At the r2SCAN level, Mn4Co8ZnIn3 [Pm-3m] (-1% biaxial strain in the (110) plane) shows a density of states within about 0.4 eV of the Fermi level of 0.898 states/eV per atom, a spin polarisation near the Fermi level of -43.69 % and a largest spin moment on one atom of 3.545 μB.
At the optB88-vdW level, monoclinic NbZrSe3Te [Pm, No. 6] (+3% biaxial strain in the (001) plane, other dimensions held) shows a density of states within about 0.4 eV of the Fermi level of 0.595 states/eV per atom.
According to mBEEF, Fe10SnPb [C2/m] has a density of states within about 0.4 eV of the Fermi level of 0.653 states/eV per atom, a spin polarisation near the Fermi level of -46.36 % and a largest spin moment on one atom of 2.831 μB.
According to GFN1-xTB (tight binding), trigonal Nb2TiPtS8 [P3m1, No. 156] (at 1.5 GPa) has a density of states within about 0.4 eV of the Fermi level of 0.912 states/eV per atom.
According to PBEsol, Pd8Ni3Pt [P1] (+1.6% uniaxial strain along [100], other dimensions held) has a density of states within about 0.4 eV of the Fermi level of 1.603 states/eV per atom, a spin polarisation near the Fermi level of -42.42 %, a largest spin moment on one atom of 0.944 μB, an energy relative to the unstrained cell of 2.842 meV/atom and a uniaxial stress, positive in tension of 4.072 GPa.
At the HSE12s level, cubic plutonium dodecaboride [Fm-3m, No. 225] (+1% uniaxial strain along [001]) shows a density of states within about 0.4 eV of the Fermi level of 0.109 states/eV per atom, a spin polarisation near the Fermi level of 20.89 % and a largest spin moment on one atom of 4.240 μB.
At the LDA level, RbPtO6I [P-31m] shows a density of states within about 0.4 eV of the Fermi level of 0.499 states/eV per atom.
At the PBEsol level, monoclinic PbSnPd6In4 [C2/m, No. 12] (-0.5% biaxial strain in the (100) plane) shows a density of states within about 0.4 eV of the Fermi level of 0.318 states/eV per atom, an energy relative to the unstrained cell of 0.455 meV/atom and a mean in-plane stress, positive in tension of -0.789 GPa.
According to TM, orthorhombic VTiO4 [Pmn2_1, No. 31] (on the lattice of VWO4) has a density of states within about 0.4 eV of the Fermi level of 0.223 states/eV per atom, a spin polarisation near the Fermi level of 98.18 % and a largest spin moment on one atom of 1.025 μB.
According to AM05, KGe6 [Cmcm] has a density of states within about 0.4 eV of the Fermi level of 0.297 states/eV per atom.
According to LDA, hexagonal CaAs [P-62m, No. 189] (+1% uniaxial strain along [0001]) has a density of states within about 0.4 eV of the Fermi level of 0.153 states/eV per atom.
According to HISS, Pd2Cu7Sn3 [Imm2] has a density of states within about 0.4 eV of the Fermi level of 0.236 states/eV per atom.